Computed values

| formula | space group | theory | c44 [GPa] | Poisson's ratio (Voigt–Reuss–Hill average) | aggregate compressional wave velocity VP [km/s] | aggregate shear-wave velocity VS [km/s] | Debye temperature from elastic constants [K] |
|---|---|---|---|---|---|---|---|
| Mg4MnSTe4 | #82 | PET-OMat-S+D3(BJ) (machine-learned potential) | 15.66 | 0.394 | 3.851 | 1.611 | 174.7 |
| YZrN2 | #166 | PET-OMAD-S (machine-learned potential) | 159.6 | 0.202 | 7.515 | 4.593 | 645.2 |